Computed values

CdMoF6 (R-3, No. 148), -0.8% biaxial strain in the (0001) plane; PET-OMat-S (machine-learned potential) (remark: doubtful: it relaxed to a cell whose proportions differ from the given one's by over 8%); mean atomic volume 16.7 A^3/atom
Cs2CrOBr5 (I4mm, No. 107); r2SCAN meta-GGA; mean atomic volume 33.7 A^3/atom